Simulation summary

amorphous InGaZnO4 cooled from the melt at 3 K/ps, Ga atom (bonded to 4 O at 1.82 to 1.87 Å), pristine structure from quench run 8 by r²SCAN with semicore states (remark: such values missed their lab check; a learned potential made the glass; the sign means little, as η is near 1) → gallium-71 quadrupolar coupling C_Q -15.3 MHz